CoPt3Ni4 (Imm2) was studied in hybrid DFT (HSE06) (remark: doubtful: it includes the strain energy of another functional's geometry), where its enthalpy of formation equals -0.3 eV per atom. Hg3S2Se (P-4m2) was studied in WC (remark: doubtful: it includes the strain energy of another functional's geometry), where its enthalpy of formation equals -0.2 eV per atom. KMg2F5 (Immm) was studied in DFT (PBEsol), where its enthalpy of formation equals -3.3 eV per atom. Sc5Ru4Ga (P4/mmm) was studied in PET-OMat-S (machine-learned potential), where its enthalpy of formation equals -0.6 eV per atom.